First-principles data

Task: estimate the PBEsol result for the (100) surface of SiGe (C2) (3.5 Å film, hydrogen-capped).
Answer: IP 5.94 eV

Q: What does GAM give for a 2D sheet of InSbSe (Pm) (4 layers) (remark: doubtful)?
A: The IP is 3.71 eV.

Q: What does r2SCAN+rVV10 give for a 2D sheet of Ga2TeSe (C2/m) (1 layer)?
A: The IP is 5.76 eV.

Task: estimate the rVV10 result for a 2D sheet of nickel disulfide (P2_1/c) (4 layers).
Answer: IP 5.03 eV